DFT results

r²SCAN run on Sn2Ge7Si7 in Pm finished: unit cell dimension a = 6.934 Å, b lattice parameter = 3.995 Å, c-axis lattice parameter = 13.22 Å
r²SCAN run on triclinic NiS4V2 in #2, Ti substituting for vanadium, on 1 of 10 sublattice sites finished: unit cell dimension a = 3.246 Å, b lattice parameter = 5.856 Å, c-axis lattice parameter = 6.317 Å, average bond length at the dopant site (6 nearest neighbors) = 2.407 Å, relative variation of the volume per atom = 1.120 %
r2SCAN+D3(BJ) run on monoclinic BFS in #11 finished: unit cell dimension a = 4.938 Å, b lattice parameter = 3.069 Å, c-axis lattice parameter = 5.999 Å
PBEsol run on AlB2-type B2Y in #191, Pd substituting for Y, on 1 of 18 sublattice sites finished: unit cell dimension a = 3.249 Å, c-axis lattice parameter = 3.818 Å, average bond length at the dopant site (12 nearest neighbors) = 2.689 Å, relative variation of the volume per atom = -1.672 %
PBEsol run on rhombohedral C8Si5Ti3 in #160, Ge substituting for C (site 5 of 8), Ge doping level: 3.12% finished: unit cell dimension a = 3.171 Å, c-axis lattice parameter = 63.33 Å, average bond length at the dopant site (4 nearest neighbors) = 2.241 Å, relative variation of the volume per atom = 2.149 %
r²SCAN run on SrVNiAs2 in I-4m2 finished: unit cell dimension a = 3.972 Å, c-axis lattice parameter = 12.53 Å
r²SCAN run on GeP, ultrathin sheet finished: unit cell dimension a = 3.622 Å, distance between the outermost atomic planes = 4.566 Å
r²SCAN run on Cd2Hg2SeTe3 in Amm2, S substituting for Te (site 2 of 2), 1 in 12 finished: unit cell dimension a = 4.552 Å, b lattice parameter = 9.101 Å, c-axis lattice parameter = 12.79 Å, average bond length at the dopant site (4 nearest neighbors) = 2.597 Å, relative variation of the volume per atom = -1.982 %
r²SCAN run on thortveitite-type Lu2O7Si2, Cd substituting for Lu, on 1 of 6 sublattice sites finished: unit cell dimension a = 6.742 Å, b lattice parameter = 8.899 Å, c-axis lattice parameter = 4.745 Å, average bond length at the dopant site (6 nearest neighbors) = 2.323 Å, relative variation of the volume per atom = 0.850 %
r²SCAN run on monoclinic AsGaIn3P3 in #6 finished: unit cell dimension a = 7.160 Å, b lattice parameter = 4.124 Å, c-axis lattice parameter = 7.176 Å, theoretical density = 4.839 g cm⁻³, mean nearest-neighbour (NN) spacing = 2.476 Å, avg. distance from P to its 4 NNs = 2.520 Å
r²SCAN run on tetragonal Cu2InPd in #123, Co substituting for Cu, on 1 of 16 sublattice sites finished: unit cell dimension a = 3.885 Å, c-axis lattice parameter = 3.860 Å, average bond length at the dopant site (12 nearest neighbors) = 2.739 Å, relative variation of the volume per atom = 0.002 %
r²SCAN run on YInO3 in P63cm, Te substituting for In, 1 in 6 finished: unit cell dimension a = 6.306 Å, c-axis lattice parameter = 12.28 Å, average bond length at the dopant site (5 nearest neighbors) = 2.195 Å, relative variation of the volume per atom = 1.005 %
r²SCAN run on cubic AlNb6Pt in #200 finished: unit cell dimension a = 5.175 Å
HSE06+D3 run on alpha-HgS, Cd substituting for Hg, Cd doping level: 16.7% finished: unit cell dimension a = 4.174 Å, c-axis lattice parameter = 9.638 Å, average bond length at the dopant site (2 nearest neighbors) = 2.553 Å, relative variation of the volume per atom = -2.335 %
r²SCAN run on triclinic AgBr2GaI2 in #1 finished: unit cell dimension a = 6.329 Å, b lattice parameter = 6.364 Å, c-axis lattice parameter = 7.040 Å
PBEsol run on tetragonal NaO2Pr in #141 finished: unit cell dimension a = 4.706 Å, c-axis lattice parameter = 10.72 Å, theoretical density = 5.480 g cm⁻³, mean nearest-neighbour (NN) spacing = 2.362 Å, avg. distance from O to its 5 NNs = 2.372 Å; vs measured: a = 4.762, c = 10.961 Å (α-LiFeO2 type)